DFT results

crystal  case  functional  remark  energy of the reaction-path starting point relative to the neutral site and H₂ at infinite separation [eV]
V_O defect in the interface region of a-HfO₂ on a-InGa₃Zn₂O₈  1.0 Å into the amorphous HfO2 from interface 1, total charge 0, reaction: the O vacancy + H2 → 2 H on its cations  r2SCAN+rVV10  one path at one site in one model; the H2 is bound to the site; the reactants have a lower arrangement; not checked against measurements  -0.11